crystal  symmetry  method  remark  mean electron effective mass [electron masses]
Cu<sub>2</sub>ScAlO<sub>4</sub>  P2/m  LDA  doubtful  0.58